According to r2SCAN meta-GGA, an extra Hf atom in amorphous Zr41Si11N48 (relaxed from the largest voids, mean over sites) (remark: this method missed its lab check; a learned potential made the glass; single hops understate the barrier to diffusion) has a min E_m (single hop) of 1.67 eV.